First-principles data

Task: estimate the PBEsol on r2SCAN geometries result for the recoil ejection of SiI from the surface of H-passivated Si(100)-2×1 (one H on every dimer atom) after H-to-I exchange at an areal density of 3.4 nm⁻² (center-of-mass impulse on SiI along the outward normal, with its Si atom 2.27 Å below the highest atom and 3 Si-Si bonds to the substrate, cell area 1.18 nm², T = 0 K) (remark: the same calculation in r2SCAN missed its lab check on differences between elements' cohesive energies).
Answer: energy cost of removing a neutral SiI group with both fragment and surface held rigid 6.43 eV

Task: estimate the HSE06 on r2SCAN+rVV10 geometries result for polar orthorhombic (Pca21) HfO2 with Ba on 3.12% of the cation sites and W on 3.12% of the cation sites (stress-free, one quasi-random Hf30BaWO64 cell, lowest unconstrained path found for polarization reversal in 32 formula units).
Answer: calculated energy gap (at the transition state) 4.3 eV

Q: What does DFT (r2SCAN) give for an O atom (bonded to 2 In and 2 Zn; 3.59 Å from the defect) at interstitial H (charge +1; as a hydroxyl; nearest metals Zn at 2.5 Å, In at 2.6 Å, In at 2.7 Å, In at 2.9 Å and In at 3.1 Å) in a-InZnO (In:Zn = 5:1) (remark: such values missed their lab check; a learned potential made the glass)?
A: The C_Q(¹⁷O) is 2.60 MHz and the quadrupole asymmetry parameter η is 0.54.

Task: estimate the PBEsol on HSE06 geometries result for the Hf_Al–Si_Al complex in w-aluminum nitride (spin-1/2 center with charge -1, near-Cs symmetry).
Answer: summed spin population Σρ(Al) 0.22 electrons, summed spin population Σρ(Hf) 0.34 electrons, summed spin population Σρ(N) 0.28 electrons and summed spin population Σρ(Si) 0.16 electrons